Computed values

Σ13 (431)[-111] symmetric tilt grain boundary in fluorite CoSi2 / GGA-PBEsol (remark: not checked against measurements; may include another fault beside the boundary; a lower structure may exist) / γ$_{GB}$: 1.188 J m⁻²
substitutional N at the O site in a-InGaZnO with In:Ga:Zn = 5:1:3, at an O site originally bonded to Zn at 2.06 Å, In at 2.09 Å, In at 2.12 Å, In at 2.46 Å, Fermi level at the conduction band minimum, against ½N2 and ½O2 / r²SCAN (remark: a learned potential made the glass; not checked against measurements, and a related check on crystals missed; a single hole may be bound too weakly; one site in one model) / formation energy of the defect in the 0 charge state: 4.56 eV
the gas-phase dissociative ionization e⁻ + PH2(CF3) → PH2 + CF3⁺ + 2 e⁻ / B2GP-PLYP-D3(BJ)//ωB97X-D3(BJ) (remark: not checked against measurements) / thermochemical threshold E$_{th}$(0 K): 12.04 eV
gas-phase reaction Ga(iPr)3 → GaH(iPr)2 + propene / transition-state theory on r²SCAN-D4//PBE0-D3(BJ) (remark: not checked against measurements) / lg(k∞/s⁻¹) at T = 200 °C: -0.3 / lg(k∞/s⁻¹) at T = 300 °C: 2.1 / lg(k∞/s⁻¹) at T = 400 °C: 3.8
the gas-phase dissociation HfF2Cl2 → HfFCl2 + F / r²SCAN-D4//ωB97X-D3(BJ) (remark: not checked against measurements) / bond dissociation energy D_0: 6.88 eV
gas-phase reaction SnCl3(NHiPr) → SnCl3 + NHiPr / PBE0-D3(BJ) / Sn-N bond length to the leaving ligand in the reactant: 1.995 Å / Σ(Wiberg-Mayer bond orders) to the leaving ligand: 0.87 / relaxed force constant of the bond that breaks: 275 N/m / Bader charge of the leaving ligand in the reactant: -0.41 e / bond snapping energy (electronic, unrelaxed fragments): 280 kJ mol⁻¹
Mo_Ru substitutional defect in amorphous Ru$_{80}$P$_{20}$, mean over sites / r²SCAN (remark: this method missed its lab check; a learned potential made the glass; sites were chosen for an easy hop of the host's atom) / activation energy of the vacancy hop relative to that of Ru itself (difference in barriers minus vacancy binding): -0.37 eV
tricarbonyl(2,3-dimethylbutadiene)ruthenium adsorbed on Si0.5Ge0.5(100)-(2×1), with one H on each dimer atom, coverage 0.82 per nm², intact / r²SCAN+rVV10 (remark: not checked against measurements; one random arrangement of the alloy) / adsorption energy E$_{ads}$ (negative = exothermic): -0.58 eV
amorphous In$_{2}$O$_{3}$ (a-In$_{2}$O$_{3}$), In atom (bonded to 5 O and 1 H; to 5 O without the defect; 2.23 Å from the defect) at interstitial H (charge -1; as H on metal; nearest metals In at 1.8 Å, In at 2.2 Å, In at 2.8 Å, In at 3.4 Å and In at 3.5 Å) / r²SCAN (remark: such values missed their lab check, which had only other elements; a learned potential made the glass; usually not the lowest form at this charge; the sign means little, as η is near 1) / indium-115 quadrupolar coupling C_Q: -163 MHz / asymmetry parameter of the nuclear quadrupole interaction: 0.96
adsorption system of GeH$_{4}$ on hydroxylated HfO$_{2}$($\bar{1}$11) (monoclinic phase), 2.3 terminal and 2.3 bridging OH nm^-2, coverage 0.76 per nm², intact / rev-vdW-DF2//r²SCAN+rVV10 (remark: not checked against measurements) / adsorption energy E$_{ads}$ (negative = exothermic): -0.36 eV
the reaction N2H4* → 2 NH2* on Mo(110) precovered with 10.7 O per nm², 1.12 nm² cell / r²SCAN+rVV10//rev-vdW-DF2 (remark: the same calculation in rev-vdW-DF2 missed its lab check on clean surfaces' barriers; the layer has a lower arrangement that the search missed; any barrier to entering the layer is left out) / transition-state energy relative to the gas-phase reactant: -1.07 eV
beta-Si3N4 (space group P63/m), Au on Si's site, charge -2, spin 1/2, about C1 symmetry, nucleus: Si with 4 N at 1.67 to 1.75 Å, 3.14 Å from the atom with the most spin / r²SCAN on HSE06 geometries (remark: the isotropic part lacks core polarization) / ²⁹Si isotropic hf coupling (A$_{xx}$ + A$_{yy}$ + A$_{zz}$)/3: 3.89 MHz / anisotropic HF interaction constant b for ²⁹Si (defined by A∥ = a + 2b): -2.24 MHz
*CO$_{2}$ → *CO + *O on NbSi$_{2}$(10$\bar{1}$2) (Si-terminated) / r²SCAN+rVV10//rev-vdW-DF2 (remark: the same calculation in rev-vdW-DF2 missed its lab check) / transition-state energy relative to the gas-phase reactant: -0.49 eV
bare Pt(111), reaction [C2H4O]H* + MoO2Cl2 → [C2H4O]MoO2Cl* + HCl at a full inhibitor layer of ethanol (bound by EtOH → C2H5O* + ½ H2; 4.2 per nm²), 1.67 nm² cell, gas at 10 Pa / transition-state theory on rev-vdW-DF2//r²SCAN+rVV10 (remark: not checked against measurements; an unconfirmed saddle; the reference layer relaxed to a lower form; the separated products may be too high; with estimated vibrations) / log10 of net reaction events per site per second at 250 °C, disregarding competing reactions: -1.1 / log10 of net reaction events per site per second at 400 °C, disregarding competing reactions: -0.9 / log10 of net reaction events per site per second at 550 °C, disregarding competing reactions: -0.6
Σ5 (110)/(7-10)[001] asymmetric tilt grain boundary in bcc Ta / r²SCAN (remark: not checked against measurements; may depend on the cell's size) / W$_{sep}$ referenced to bulk-cut surfaces after relaxation: 3.75 J m⁻²
hydroxylated monoclinic ZrO$_{2}$($\bar{1}$11) surface (4.5 bridging OH/nm²), surface Zr atom (bonded to 6 O, and to S of the adsorbate; 1.2 Å below the adsorbate-free surface's top heavy atom) beside reacted BuSH (split into C4H9S (on Zr) and H (on O)), coverage 0.75 per nm² / r²SCAN+rVV10 (remark: other products may be lower) / distance from Zr to its nearest bonded O neighbour: 2.09 Å / maximum bond distance r$_{max}$(Zr–O): 2.27 Å / r(Zr_surf–S_ads): 2.67 Å
IrH(PF3)4 adsorbed on Si-terminated IrSi(011) (axes b < a < c) precovered with 5.1 Cl per nm², 1.57 nm² cell / RPBE//rev-vdW-DF2 (remark: the same calculation in rev-vdW-DF2 missed its lab check on clean surfaces; it binds differently on the clean surface) / change in adsorption energy relative to the clean surface (positive = weaker binding): -0.35 eV
a shorted capacitor of tetragonal (P4mm) KNbO3 (001) between RuO2-ended SrRuO3(001) electrodes, 17 cation planes thick, ending in KO, cubic perovskite SrRuO3 strained to fit the film, abrupt single-domain model / PBEsol on r²SCAN+rVV10 geometries (remark: the same calculation in HSE06 missed its lab check; sensitive to spin; a band edge may be pinned at the Fermi level) / electron SBH at the interface on the tail side of the polarization vector: 0.89 eV / E$_{C}$ − E$_{F}$ at the interface that the polarisation points towards: 0.06 eV / hole barrier height for polarization directed away from the interface: 0.66 eV / p-type Schottky barrier with polarisation pointing towards the interface: 1.48 eV
amorphous In-Ga-Zn-O (In:Ga:Zn = 5:1:6), O atom (bonded to 1 In, 1 Ga and 2 Zn; 2.89 Å from the defect) at interstitial H (charge +1; as a hydroxyl; nearest metals Zn at 2.4 Å, Zn at 2.6 Å, In at 2.7 Å, In at 2.9 Å and Zn at 3.0 Å) / HSE06 on r²SCAN geometries (remark: such values missed their lab check; a learned potential made the glass) / oxygen-17 quadrupolar coupling C_Q: -2.25 MHz
amorphous In-Ga-Zn-O (In:Ga:Zn = 4:2:3), O atom (bonded to 1 Ga and 2 Zn; 3.10 Å from the defect) at an O vacancy holding one H (charge -1; as H on metal; the missing O was bonded to 2 In and 2 Zn; nearest metals Zn at 1.8 Å, Zn at 1.9 Å, In at 2.1 Å, In at 2.5 Å and Zn at 3.6 Å) / r²SCAN (remark: such values missed their lab check; a learned potential made the glass; it may ionize in a larger cell; metals trap two of the electrons, and in HSE06 such forms are almost never as stable as charge +1) / oxygen-17 quadrupolar coupling C_Q: 4.44 MHz / asymmetry parameter of the nuclear quadrupole interaction: 0.35
CHC adlayer/β-Mo$_{2}$N(001) (Mo/N-terminated), 1.08 nm² cell / rev-vdW-DF2 / work function at a coverage of 0.9 per nm²: 4.18 eV / average net Bader charge on each adsorbate at 0.9 nm^-2: -1.09 e / work function at a coverage of 1.9 per nm²: 4.18 eV / average net Bader charge on each adsorbate at 1.9 nm^-2: -1.10 e / work function at a coverage of 3.7 per nm²: 4.09 eV / average net Bader charge on each adsorbate at 3.7 nm^-2: -1.19 e
amorphous gallium zinc oxide with an atomic Ga:Zn ratio of 2:1, O atom (bonded to 3 Ga; 3.91 Å from the defect) at interstitial H (charge +1; as a hydroxyl; nearest metals Ga at 2.2 Å, Ga at 2.3 Å, Ga at 2.6 Å, Ga at 2.8 Å and Ga at 3.4 Å) / r²SCAN (remark: not checked against measurements; a learned potential made the glass; without the cell's charged background, about 0.2 eV higher per unit of positive charge; with the core hole its sign may differ) / initial-state O 1s core-level binding energy shift relative to the O average in the defect-free film: 0.64 eV / change in the atom's initial-state O 1s binding energy on introducing the defect: 0.01 eV
non-crystalline Nb$_{2}$O$_{5}$, one Ne atom, at one cell's lowest site, centred 2.88 Å from the nearest atom of the undisturbed glass, closest contact Ne to O 2.89 Å / r²SCAN on r²SCAN+rVV10 geometries (remark: not checked against measurements; a learned potential made the glass) / insertion energy (from the gas phase, negative when bound): -0.06 eV
amorphous indium zinc oxide with an atomic In:Zn ratio of 2:1, O atom (bonded to 1 In and 2 Zn; 3.65 Å from the defect) at an O vacancy holding one H (charge -1; as H on metal; the missing O was bonded to 3 In and 1 Zn; nearest metals Zn at 1.8 Å, In at 1.8 Å, In at 2.2 Å, Zn at 2.9 Å and In at 3.2 Å) / r²SCAN (remark: such values missed their lab check; a learned potential made the glass; it may ionize in a larger cell; metals trap two of the electrons, and in HSE06 such forms are almost never as stable as charge +1) / oxygen-17 quadrupolar coupling C_Q: 3.83 MHz / asymmetry parameter of the nuclear quadrupole interaction: 0.73